First-principles data

Compound  Space group  Functional  Remark  Energy of mixing ΔE_mix (reference states: Nb₃B₂ and Ta₃B₂, both in space group P4/mbm) [meV atom⁻¹]
Ta₂NbB₂  P4/mbm, no. 127  DFT (PBEsol)  doubtful: it includes the strain energy of another functional's geometry  3.116
TaNb₂B₂  P4/mbm, no. 127  DFT (PBEsol)  doubtful: it includes the strain energy of another functional's geometry  -3.057